rev-vdW-DF2 gives a substitutional tantalum impurity at the niobium site (Ta_Nb) (next to 6 Mo, 6 Nb and 2 W) in Mo5W2Nb5 (space group C2/m) (sublattice concentration 1/15) a mean density of states in a window of roughly ±0.4 eV centred on EF of 0.608 states/eV per atom.
HSEsol predicts that a (001)-oriented film of In2Mg2Ca3 (roughly 10 angstroms thick, using the ordered phase's crystallographic axes, outermost calcium atoms replaced by barium) has a mean density of states in a window of roughly ±0.2 eV centred on EF of 0.538 states/eV per atom.
PET-OMat-S (machine-learned potential) gives TaNb2Si6 (space group C222) a Voigt–Reuss–Hill shear modulus of 126.3 GPa, an aggregate Young's modulus Y (VRH) of 305.4 GPa, an isotropic Poisson ratio (VRH) of 0.209, a polycrystalline longitudinal sound velocity of 7.166 km s⁻¹, a transverse wave speed cT in a polycrystalline solid of 4.345 km s⁻¹ and a Debye temperature from elastic constants of 582.7 K.
EAM (force field) gives a (010)-oriented MoTa3 surface (space group Immm) (t_film = 6.9 Å) a surface energy γ of 2.1 J/m2.
PET-OMat-S (machine-learned potential) gives a neutral missing selenium atom (v_Se) (next to 2 Cd and 2 Zn) in ZnCd3Se4 (space group Amm2) (32-atom cell, chemical potentials of the pure elements) an E_form of 2.7 eV.
r2SCAN gives Al6Pt2TiTa3 (space group P3m1) a mean density of states in a window of roughly ±0.4 eV centred on EF of 0.505 states/eV per atom and an energy of mixing ΔE_mix (reference states: Ta2PtAl3 and Ti2PtAl3, both in space group P63/mmc) of 14.46 meV/atom.
r2SCAN predicts that RbK2Cs3S6 (space group Imm2) has a K–neighbour distance averaged over the 6 closest atoms of 3.358 Å.
r2SCAN+D3(BJ)-ATM gives LaS2 (space group Pnma) a theoretical Eg (direct) of 1.421 eV.
PBEsol gives a neutral oxygen self-interstitial (O_i) in LuYLa4O9 (space group Cm) (30 atoms/cell) a theoretical maximum bandgap in the neighbourhood of the Fermi energy of 3.417 eV and a theoretical ε(lowest unoccupied) − ε(highest occupied) of 3.417 eV.
SevenNet-0 (machine-learned potential) gives a neutral missing gallium atom (v_Ga) (next to 1 Ga, 2 S and 1 Te) in a sheet of Ga2TeS (32-atom cell, chemical potentials of the pure elements) an E_form of 1.3 eV.
PBEsol gives ReRh3As4 (space group Pm) a theoretical VBM–CBM gap of 0.0 eV.
TPSSh gives a substitutional antimony impurity at the tin site (Sb_Sn) (site 4 of 5) in Sn5S4Se6 (space group P3m1) (sublattice concentration 1/15) (remark: doubtful) a net spin magnetisation per cell of 0.500 μB and a highest spin moment of any atom of 0.076 μB.